Calculated properties

Ge dangling bond (backed by two Si and one Ge) with added OH near the interface of SiO2 on relaxed Si0.25Ge0.75(001), 1.4 Å from interface 1 on the Si0.25Ge0.75 side
functional: r2SCAN
remark: one site in one model; the site was built around H, so may be tight; a lower structure may be missing; its depth differs with its charge; not checked against measurements
BE relative to a free OH radical (positive = bound), charge state 0 initial and final: 3.61 eV
E_b(OH) relative to the isolated OH radical, E_b > 0 if bound, E_F = E_V of Si0.25Ge0.75: 3.61 eV
E_b relative to an isolated OH radical (positive if bound), E_F at midgap of Si0.25Ge0.75: 3.61 eV
ΔE_b (positive if bound) relative to a free OH radical for E_F = E_CBM(Si0.25Ge0.75): 3.42 eV

regular Si-Si bond with added OH near the interface of Si4O5N2 on Si(001), 1.0 Å from interface 1 on the Si side
functional: HSE06
remark: one site in one model; a lower structure may be missing; not checked against measurements
OH binding energy (positive = bound), free-radical reference, Fermi level at the top of the Si valence band: 4.40 eV
binding energy of OH relative to the free radical (positive = bound), Fermi energy at the Si gap centre: 3.84 eV